{"formula": "homogeneous gas reaction in which NiCl2 and Si2H6 swap ligands to yield NiHCl and SiH3SiH2Cl", "xc": "CCSD(T)//ωB97X-D3(BJ)", "remark": "not checked against measurements; a large T1 diagnostic", "molar reaction enthalpy Δ_rH at T = 298 K [kJ mol⁻¹]": 64.8}
{"formula": "the gas-phase reaction GeI4 + NH3 → GeI3(NH2) + HI", "xc": "CCSD(T)//PBE0-D3(BJ)", "remark": "not checked against measurements", "ΔH(298 K) of reaction [kJ mol⁻¹]": 59.9}
{"formula": "gas-phase reaction Si(CH3)3(N(C(CH3)(NCH3))(CH3)) → Si(CH3)3(NC(CH3)(NCH3)) + CH3", "xc": "optB88-vdW//PBE0-D3(BJ)", "remark": "not checked against measurements; a species has a lower, rearranged form", "enthalpy change for the reaction at 298 K [kJ mol⁻¹]": 314.0}
{"formula": "gas-phase reaction GaH2(NHMe) → GaH + MeNH2", "xc": "r2SCAN-D4//PBE0-D3(BJ)", "remark": "not checked against measurements", "ΔH(298 K) of reaction [kJ mol⁻¹]": 135.0}
{"formula": "gas-phase reaction GeCl4 + HF → GeFCl3 + HCl", "xc": "CCSD(T)//PBE0-D3(BJ)", "ΔH(298 K) of reaction [kJ mol⁻¹]": 6.9}
{"formula": "the gas-phase reaction Sc(OtBu)3 → Sc(OH)(OtBu)2 + Me2C=CH2", "xc": "r2SCAN-D4//PBE0-D3(BJ)", "remark": "not checked against measurements", "ΔH(298 K) of reaction [kJ mol⁻¹]": 71.5}
{"formula": "the gas-phase reaction Hf(CH3O)(MeCp)2(CH3) + cyclo[NHSiH2NHSiH2] → Hf(cyclo[NSiH2NHSiH2])(CH3O)(MeCp)2 + CH4", "case": "second reactant: a molecular model of a silazane ring of two Si; surface modeled: silicon nitride", "xc": "ωB97M-V//ωB97X-D3(BJ)", "remark": "not checked against measurements; a structure keeps a stray imaginary mode", "molar reaction enthalpy Δ_rH at T = 298 K [kJ mol⁻¹]": -126.3, "reaction free energy ΔG at 100 °C and 1 bar [kJ mol⁻¹]": -109.1, "reaction free energy ΔG at 200 °C and 1 bar [kJ mol⁻¹]": -103.5, "reaction free energy ΔG at 300 °C and 1 bar [kJ mol⁻¹]": -97.7, "reaction free energy ΔG at 400 °C and 1 bar [kJ mol⁻¹]": -91.7}
{"formula": "gas-phase reaction Mg(NMe2)2 + H2O → Mg(NMe2)(OH) + HNMe2", "xc": "PBE0-D3(BJ)", "remark": "not checked against measurements", "ΔH(298 K) of reaction [kJ mol⁻¹]": -65.2, "entropy change of the reaction at 298 K and 1 bar [J/(mol K)]": 39}
{"formula": "gas-phase reaction RuO4 + SiH(OSiH3)3 → RuO2(OSi(OSiH3)3)(OH)", "case": "second reactant: a molecular model of a hydride; surface modeled: silica", "xc": "r2SCAN-D4//ωB97X-D3(BJ)", "remark": "not checked against measurements", "molar reaction enthalpy Δ_rH at T = 298 K [kJ mol⁻¹]": -275.1}
{"formula": "gas-phase reaction Mo(MeCp)(CO)2(NO) + NH3 → Mo(NH2)(CO)2(NO) + MeCpH", "xc": "ωB97M-V//PBE0-D3(BJ)", "remark": "not checked against measurements", "ΔH(298 K) of reaction [kJ mol⁻¹]": 212.6, "ΔG_r at 298 K and 1 bar [kJ mol⁻¹]": 197, "ΔG_r at 500 K and 1 bar [kJ mol⁻¹]": 185, "ΔG_r at 700 K and 1 bar [kJ mol⁻¹]": 172}
{"formula": "gas-phase abstraction reaction of SiH(CH3)3 with OH to give SiH(CH2)(CH3)2 and H2O", "xc": "r2SCAN-D4//ωB97X-D3(BJ)", "molar reaction enthalpy Δ_rH at T = 298 K [kJ mol⁻¹]": -73.3}
{"formula": "gas-phase reaction Co(EtCp)2 → Co + [CH3][CH2][C]1[CH][CH][CH][CH]1[CH]1[CH][CH][CH][C]1[CH2][CH3]", "xc": "r2SCAN-D4//PBE0-D3(BJ)", "remark": "not checked against measurements; a ground state's spin is unsure", "enthalpy change for the reaction at 298 K [kJ mol⁻¹]": 481.5}
{"formula": "vapor-phase oxidative addition (OA) step W(CO)5 + H2O → WH(OH)(CO)5", "xc": "ωB97M-V//ωB97X-D3(BJ)", "remark": "this method missed its lab check on transition metals' reaction enthalpies", "molar reaction enthalpy Δ_rH at T = 298 K [kJ mol⁻¹]": -32.9, "reaction free energy ΔG at 100 °C and 1 bar [kJ mol⁻¹]": 16.3, "reaction free energy ΔG at 200 °C and 1 bar [kJ mol⁻¹]": 29.3, "reaction free energy ΔG at 300 °C and 1 bar [kJ mol⁻¹]": 42.1, "reaction free energy ΔG at 400 °C and 1 bar [kJ mol⁻¹]": 54.7}
{"formula": "gas-phase abstraction reaction of AlF3 with CH3 to give AlF2 and CH3F", "xc": "PW6B95-D3(BJ)//ωB97X-D3(BJ)", "molar reaction enthalpy Δ_rH at T = 298 K [kJ mol⁻¹]": 168.3}
{"formula": "homogeneous gas reaction in which Zn(CH3)2 and BH3 swap ligands to yield ZnH(CH3) and BH2CH3", "xc": "PBE0-D3(BJ)//ωB97X-D3(BJ)", "remark": "not checked against measurements", "molar reaction enthalpy Δ_rH at T = 298 K [kJ mol⁻¹]": -31.6}
{"formula": "the gas-phase reaction Ta(vinyl)F4 → TaHF4 + C2H2", "xc": "r2SCAN-D4//PBE0-D3(BJ)", "remark": "not checked against measurements", "ΔH(298 K) of reaction [kJ mol⁻¹]": 208.5}